Calculated properties

Q: What does WC give for the barium strontium hafnium oxide BaSrHf₂O₆ in Fm3̄m, cubic?
A: The computed bandgap energy is 3.70 eV.

Task: estimate the HSE03 result for a 2D form of GeBi₂SeTe₃.
Answer: computed bandgap energy 0.92 eV

Q: What does DFT-LDA give for the zirconium titanium molybdenum nitride ZrTiMo₂N₄ in Pmm2, orthorhombic (1/1 superlattice)?
A: The computed bandgap energy is 0.00 eV.

Task: estimate the HSEsol result for a 2D form of cadmium fluoride (2L, θ = 0°, F aligned over a deeper F atom).
Answer: computed bandgap energy 5.42 eV

Task: estimate the HSE06@PBE result for the yttrium tantalum niobium oxide Y₂TaNbO₈ in P1̄, triclinic (2/2 superlattice) (remark: doubtful: differences from other cells or methods may come from unequal k-meshes, smearings or other settings).
Answer: computed bandgap energy 5.56 eV

Task: estimate the HSE06@PBE result for the cesium mercury lead fluoride Cs₂HgPbF₆ in P4/mmm, tetragonal (1/1 superlattice).
Answer: computed bandgap energy 1.76 eV

Task: estimate the GGA-PBE result for Sc₂TaNbAuAg in Cm, monoclinic (2/2 superlattice).
Answer: computed bandgap energy 0.00 eV

Task: estimate the PBE+D3(BJ) result for a 2D form of niobium diselenide (2L, θ = 180°, Se atop Se).
Answer: computed bandgap energy 0.00 eV

Task: estimate the r²SCAN+D3(BJ) result for a 2D form of bismuth telluride (2L, θ = 180°, Te atop Te).
Answer: computed bandgap energy 1.10 eV

Task: estimate the SCC-DFTB+LJ (tight binding) result for a 2D form of carbon (parallel-stacked bilayer with C in the hollow position).
Answer: computed bandgap energy 0.00 eV

Task: estimate the HSE06@PBE result for the cesium potassium tin iodide CsKSn₂I₆ in P4/mmm, tetragonal (2/2 superlattice).
Answer: computed bandgap energy 0.86 eV

Q: What does PBE+D3(BJ) give for Pb₂SiGeC₄ in P3m1, trigonal (1/1 superlattice)?
A: The computed bandgap energy is 0.30 eV.